DFT results

Crystal	Space group	Functional	Result
C<sub>18</sub>H<sub>18</sub>N<sub>6</sub>O<sub>12</sub>	P-1, no. 2	r²SCAN+rVV10	per-atom electron population of the occupied N(2p) states 2.4; mean energy of the filled nitrogen 2p states measured from the valence band edge -7.14 eV
Sc8Zr2In	C2/m	r2SCAN	number of interstitial electrons per formula unit 0.17
Mn<sub>2</sub>VSe<sub>3</sub>	P2<sub>1</sub>/m, no. 11	r²SCAN+rVV10	Fermi-level DOS projected onto Mn 3d orbitals (per eV per Mn atom) 0.21; Fermi-level DOS projected onto V 3d orbitals (per eV per V atom) 0.69; Fermi-level DOS projected onto Se 4p orbitals (per eV per Se atom) 0.11
HgH<sub>2</sub>SCl<sub>2</sub>	Cmc2<sub>1</sub>, no. 36	r²SCAN+rVV10 shifted to the HSE06 gap	direct-transition absorption onset at α = 1 × 10⁴ cm⁻¹ 3.85 eV; calculated onset energy in excess of the band gap E<sub>g</sub> 0.28 eV; direct-transition absorption onset at α = 10 × 10⁴ cm⁻¹ 4.30 eV; direct absorption coefficient at 589 nm 0.00 per μm; photovoltaic efficiency limit of a 0.5 μm film from direct optical transitions 0.1 %
K<sub>2</sub>LiMnCl<sub>5</sub>	Cmc2<sub>1</sub>, no. 36	r²SCAN+U+rVV10	average volume per atom 24.5 A^3/atom
Sr2Pt6BSb	R-3m	r2SCAN	interband ε<sub>2</sub> at 0.5 eV 48; interband ε<sub>2</sub> at 0.75 eV 46; interband ε<sub>2</sub> at 1 eV 43; interband ε<sub>2</sub> at 1.25 eV 37; interband ε<sub>2</sub> at 1.5 eV 30; interband ε<sub>2</sub> at 2 eV 17
LaZnSi	I-4m2, no. 119	r2SCAN	volume-normalized absorption cross section of a small nanosphere in water (400–700 nm) 14 μm²/μm³; volume-normalized absorption cross section of a small nanosphere in water (700–1350 nm) 5.6 μm²/μm³
Mg<sub>3</sub>Ag<sub>2</sub>Ga<sub>3</sub>	Cmcm, no. 63	r2SCAN	mean Bader effective charge Q<sub>B</sub> of Mg 1.56 e; mean Bader effective charge Q<sub>B</sub> of Ag -1.14 e; mean Bader effective charge Q<sub>B</sub> of Ga -0.80 e